compound, space group, case, method, result
RbOs2O6, Fd-3m, -0.75% biaxial strain in the (001) plane, WC, N(E) within ~0.4 eV of EF 0.597 states/eV per atom
WTiO4, I-4m2, +1% biaxial strain in the (001) plane, PBE, theoretical VBM–CBM gap 0.00 eV